Calculated properties

According to ωB97X-D3(BJ), the product complex for the gas-phase ligand-exchange reaction NbI5 + Al(CH3)3 → Nb(CH3)I4 + Al(CH3)2I (in the singlet electronic state) has a Nb-I distance (bond that the reaction breaks) of 2.90 Å, a Nb-I Mayer bond order (bond that the reaction breaks) of 0.73, a Al-C distance (bond that the reaction breaks) of 3.90 Å, a Al-C Mayer bond order (bond that the reaction breaks) of 0.00, a Nb-C distance (bond that the reaction forms) of 2.16 Å and a Nb-C Mayer bond order (bond that the reaction forms) of 1.13.